According to r²SCAN, HgZn$_2$Si$_3$As$_6$ [C2, monoclinic] has a shallow-donor binding energy in the hydrogenic effective-mass approximation of 5.0 meV, a hydrogenic donor radius of 98.1 Å and a static relative permittivity ε$_r$ screening a point charge of 14.8.
According to r²SCAN+rVV10, Cu2MgSnS4 [I-42m] has a shallow-donor binding energy in the hydrogenic effective-mass approximation of 24.3 meV, a hydrogenic donor radius of 30.0 Å and a static relative permittivity ε$_r$ screening a point charge of 9.9.
According to r²SCAN, chalcopyrite BeSnAs$_2$ [I-42d, tetragonal] has a shallow-donor binding energy in the hydrogenic effective-mass approximation of 29.6 meV, a hydrogenic donor radius of 17.7 Å and a static relative permittivity ε$_r$ screening a point charge of 13.3.
At the r²SCAN+rVV10 level, Ba$_3$AlAs$_3$ [Cmce, orthorhombic] shows a shallow-donor binding energy in the hydrogenic effective-mass approximation of 34.0 meV, a hydrogenic donor radius of 11.2 Å and a static relative permittivity ε$_r$ screening a point charge of 19.0.
According to r²SCAN+rVV10, MgHg4S5 [I-4m2] has a shallow-donor binding energy in the hydrogenic effective-mass approximation of 3.3 meV, a hydrogenic donor radius of 129.5 Å and a static relative permittivity ε$_r$ screening a point charge of 17.0.
According to r²SCAN, Cd$_3$SnSF$_6$ [P1, triclinic] has a shallow-donor binding energy in the hydrogenic effective-mass approximation of 45.1 meV, a hydrogenic donor radius of 13.0 Å and a static relative permittivity ε$_r$ screening a point charge of 12.4.
According to r²SCAN, Ca3SiO5 [R3m] has a shallow-donor binding energy in the hydrogenic effective-mass approximation of 68.08 meV, a hydrogenic donor radius of 8.3 Å and a static relative permittivity ε$_r$ screening a point charge of 12.9.
According to r²SCAN, CF-type CaAl$_2$O$_4$ has a shallow-donor binding energy in the hydrogenic effective-mass approximation of 184.04 meV, a hydrogenic donor radius of 3.6 Å and a static relative permittivity ε$_r$ screening a point charge of 11.2.
At the r²SCAN+rVV10 level, MgHg$_4$SeS$_4$ [P2$_1$, monoclinic] shows a shallow-donor binding energy in the hydrogenic effective-mass approximation of 4.3 meV, a hydrogenic donor radius of 104.9 Å and a static relative permittivity ε$_r$ screening a point charge of 16.0.
At the PBEsol level, Ca$_2$SnGeN$_4$ [I-4, tetragonal] shows a shallow-donor binding energy in the hydrogenic effective-mass approximation of 19.6 meV, a hydrogenic donor radius of 24.3 Å and a static relative permittivity ε$_r$ screening a point charge of 15.2.
According to r²SCAN+rVV10, Sr$_2$Mg$_3$Se$_5$ [R-3m, rhombohedral] has a shallow-donor binding energy in the hydrogenic effective-mass approximation of 40.8 meV, a hydrogenic donor radius of 11.8 Å and a static relative permittivity ε$_r$ screening a point charge of 14.7.
According to LDA, In2WO6 [P42/mnm] has a shallow-donor binding energy in the hydrogenic effective-mass approximation of 15.5 meV, a hydrogenic donor radius of 17.5 Å, a shallow-acceptor binding energy (hydrogenic effective-mass model) of 64.9 meV, an effective Bohr radius of a hydrogenic acceptor of 4.3 Å and a static relative permittivity ε$_r$ screening a point charge of 26.2.
At the r²SCAN level, ZnSiAs$_2$ [P-42c, tetragonal] shows a shallow-donor binding energy in the hydrogenic effective-mass approximation of 14.5 meV, a hydrogenic donor radius of 38.3 Å and a static relative permittivity ε$_r$ screening a point charge of 12.9.
At the r²SCAN+rVV10 level, HgZnGa$_3$As$_3$Se$_2$ [Pca2$_1$, orthorhombic] shows a shallow-donor binding energy in the hydrogenic effective-mass approximation of 4.6 meV, a hydrogenic donor radius of 118.0 Å and a static relative permittivity ε$_r$ screening a point charge of 13.4.
According to r²SCAN+rVV10, HgAl2SiAs4 [I-4] has a shallow-donor binding energy in the hydrogenic effective-mass approximation of 8.5 meV, a hydrogenic donor radius of 62.5 Å and a static relative permittivity ε$_r$ screening a point charge of 13.5.
At the r²SCAN level, SrCa$_2$GeS$_4$ [Cm, monoclinic] shows a shallow-donor binding energy in the hydrogenic effective-mass approximation of 26.4 meV, a hydrogenic donor radius of 21.2 Å and a static relative permittivity ε$_r$ screening a point charge of 12.7.